Simulation summary

compound & symmetry & system & method & remark & result \\
\hline
CoNiAgCu & Pmm2 & +0.5% uniaxial strain along [001] & LDA & - & orbital part of the moment on the most strongly magnetic element 0.112 μB; E(ε) − E(0) 0.145 meV per atom; axial stress under uniaxial loading (tensile positive) 0.916 GPa \\
CoPd & R-3m, no. 166 & at 12 GPa & PBEsol & - & orbital part of the moment on the most strongly magnetic element 0.092 μB \\
Fe2Co & P-3m1 & +2.4% biaxial strain in the (0001) plane & PBEsol & - & orbital part of the moment on the most strongly magnetic element 0.057 μB; E(ε) − E(0) 16.15 meV per atom; mean biaxial stress (tension positive) 9.739 GPa \\
FeCo2Ni & I4/mmm, no. 139 & - & PBEsol & - & orbital part of the moment on the most strongly magnetic element 0.047 μB \\
CuFePb & P4/nmm, no. 129 & on the lattice of CuFeSb & r2SCAN & doubtful & orbital part of the moment on the most strongly magnetic element 0.048 μB \\
HfTa2Fe3 & P4/mmm, no. 123 & - & LDA & - & orbital part of the moment on the most strongly magnetic element 0.024 μB; Poisson's ratio (Hill) 0.361; speed of sound (longitudinal, polycrystalline) 4.824 km s⁻¹; isotropic aggregate VS 2.250 km s⁻¹; Debye temperature from elastic constants 314.6 K \\
Co4RhNi & P-6m2, no. 187 & - & LDA & - & orbital part of the moment on the most strongly magnetic element 0.068 μB; Poisson's ratio (Hill) 0.294; speed of sound (longitudinal, polycrystalline) 6.483 km s⁻¹; isotropic aggregate VS 3.504 km s⁻¹; Debye temperature from elastic constants 527.9 K \\
FeNiAu2 & P4mm, no. 99 & - & LDA & - & orbital part of the moment on the most strongly magnetic element 0.078 μB \\